Calculated properties

GGA-PBEsol gives ordered In0.5Ga0.5As (space group P3m1, #156) a mean atomic volume of 25 Å³ per atom.